Computed values

1. WMo2S6 in Cm, sheet, 2 layers: optB88-vdW calculated E_g (direct) 1.570 eV
2. CoNiB2 in Amm2, (010) surface, 4.3 Å film: DFT-PBEsol work function 4.92 eV
3. Ag, (001) film, about 10 Å thick, with Au for the outermost Ag: WC work function 5.07 eV
4. trigonal CTaW in P3m1, trigonal: DFT-PBE a-axis length 3.101 Å, length of lattice vector c 4.781 Å
5. orthorhombic Al2CuMg(001) surface in Cmcm, orthorhombic, 3.5 Å slab: DFT-PBEsol ⟨d_NN⟩ 2.521 Å, vertical distance between the film's topmost and bottommost nuclei 2.612 Å, minimum interatomic distance 2.483 Å
6. trigonal HgS in P3_221, trigonal, point defect Bi_S, sublattice concentration 1/12: DFT-r2SCAN total magnetic moment per cell 1 μB, highest spin moment of any atom 0.258 μB
7. tetragonal H2Li8NP in I-4, tetragonal: DFT-r2SCAN (remark: doubtful: it includes the strain energy of another functional's geometry) enthalpy of mixing ΔH_mix from the I41/a end members Li4NH and Li4PH 30.73 meV/atom
8. trigonal Hg3MgO2S2 in P3m1, trigonal: DFT-PBE formation energy per atom -0.52 eV per atom
9. trigonal O9RuSr3TiZr in P3m1, trigonal: revPBE DOS within ~0.4 eV of E_F 0.197 states/eV per atom, near-E_F spin polarization -64.13 %, highest spin moment of any atom 1.329 μB
10. MgZnO2 in Pm: DFT-r2SCAN a-axis length 5.580 Å, length of lattice vector b 3.227 Å, length of lattice vector c 7.882 Å
11. trigonal Al5As4Ga3Sb4 in P3m1, trigonal, point defect Be_Al (site 4 of 5), with 6.67% beryllium: DFT-PBEsol a-axis length 4.143 Å, length of lattice vector c 27.57 Å, average distance from the dopant site to its 4 nearest neighbors 2.341 Å, relative change in volume per atom -1.368 %
12. triclinic Ge9N16Si3 in P1, triclinic: DFT (LDA) average distance from Si to its 4 nearest neighbors 1.731 Å